Computed values

Within r2SCAN+rVV10, the removal of one surface atom as SiI2(g) on H-capped Si(100)-(2×1) dimer surface, one H per dimer atom, after I substitution of 6.8 H per square nanometre (surface area of 1.18 nm² per cell) (remark: not checked against measurements; an upper bound) is found to have a ΔE_rem (minimum over sites found, any ligands supplied by the surface) of 5.27 eV.
The removal of one surface atom as Cu(g) on initially bare Cu(100), after adsorbing 11.8 Cl per nm² (1.01 nm² cell) was studied in RPBE//r2SCAN+rVV10 (remark: not checked against measurements; a rebuilt layer, which a real surface needn't reach; an upper bound), where its ΔE_rem (minimum over sites found, any ligands supplied by the surface) equals 4.20 eV.
The removal of one surface atom as InBr3(g) on otherwise bare amorphous InGaZnO4 slab carrying 6.0 adsorbed HBr per nm² (surface area of 1.16 nm² per cell) was studied in r2SCAN+rVV10 (remark: not checked against measurements; a rebuilt layer, which a real surface needn't reach; an upper bound; one patch of a glass that a learned potential made), where its ΔE_rem (minimum over sites found, any ligands supplied by the surface) equals 3.60 eV.
The removal of one surface atom as TiO2(g) on O-adsorbed TiN(100) (θ = 8.4 O/nm², initially adsorbate-free surface) (surface area of 0.71 nm² per cell) was studied in rev-vdW-DF2//r2SCAN+rVV10 (remark: not checked against measurements; a rebuilt layer, which a real surface needn't reach; an upper bound; the slab may be too thin), where its ΔE_rem (minimum over sites found, any ligands supplied by the surface) equals 7.22 eV.
The removal of one surface atom as NH3(g) on initially clean beta-Si3N4(10-10) after adsorption of 6.8 × 10¹⁴ HF molecules/cm² (surface area of 1.32 nm² per cell) was studied in RPBE//r2SCAN+rVV10 (remark: not checked against measurements; a rebuilt layer, which a real surface needn't reach; an upper bound), where its ΔE_rem (minimum over sites found, any ligands supplied by the surface) equals 0.23 eV.
The removal of one surface atom as HfBr4(g) on initially bare monoclinic HfO2(-111), after replacing 1.5 O per nm² by 2 Br each (1.31 nm² cell) was studied in HSE06//r2SCAN+rVV10 (remark: not checked against measurements; an upper bound), where its ΔE_rem (minimum over sites found, any ligands supplied by the surface) equals 7.45 eV.
Within rev-vdW-DF2//r2SCAN+rVV10, the removal of one surface atom as W(g) on F-covered W(110) at a coverage of 4.7 F atoms/nm², starting from the clean surface (surface area of 0.85 nm² per cell) (remark: not checked against measurements; an upper bound) is found to have a ΔE_rem (minimum over sites found, any ligands supplied by the surface) of 8.99 eV.
The removal of one surface atom as NH3(g) on AlN(10-10), with one F on each top Al and one H on each top N, after adsorbing 2.2 HF per nm² (surface area of 0.93 nm² per cell) was studied in HSE06//r2SCAN+rVV10 (remark: not checked against measurements; a rebuilt layer, which a real surface needn't reach; an upper bound), where its ΔE_rem (minimum over sites found, any ligands supplied by the surface) equals 0.90 eV.